| Crystal | Symmetry | System | Method | Formation energy [eV per atom] |
|---|---|---|---|---|
| Ru2PAs | Pmc21 | - | MACE-MPA-0 (machine-learned potential) | -0.40 |
| Al₅Ga₃Te₃Se₃S₂ | Pm | - | PET-OMAD-S+D3(BJ) (machine-learned potential) | -0.49 |
| In₄GaAs₂Sb₃ | Cm | - | SevenNet-0+D3(BJ) (machine-learned potential) | -0.09 |
| BiSbSeTe₂ | R3m | nanosheet, 1-layer | PBE+D3(BJ) | -0.15 |
| ordered PdGe₀.₅Si₀.₅ | Pmn2₁ | - | SevenNet-l3i5 (machine-learned potential) | -0.50 |
| ordered Mg₀.₅Hg₀.₅S | R3m | - | DFT-PBE | -0.76 |
| BaCo2P2O8 | R-3 | - | DFT-PBE | -2.04 |
| BaSr3Sn4O12 | P-42m | - | MACE-MPA-0 (machine-learned potential) | -2.36 |